First-principles data

CdHgS2 (Cm) by PET-OMAD-S (machine-learned potential) -> polycrystalline transverse sound velocity 1.545 km/s, θ_D^el 177.7 K
wurtzite ZnS (P63mc), -1% uniaxial strain along [0001] by DFT (PBEsol) -> polycrystalline transverse sound velocity 2.816 km/s, θ_D^el 351.2 K [measured: unstrained ZnS (phase not stated): Debye temperature = 325 K (high-temperature limit); unstrained ZnS (sphalerite, F-43m): transverse speed of sound = 2.56 km/s]
cubic Y3PbS4 (Pm-3m) by PET-OMAD-S (machine-learned potential) -> polycrystalline transverse sound velocity 2.251 km/s, θ_D^el 270.0 K
cubic ordered Na0.25Li0.75Br (Pm-3m) by DFT (PBE) -> polycrystalline transverse sound velocity 2.095 km/s, θ_D^el 244.2 K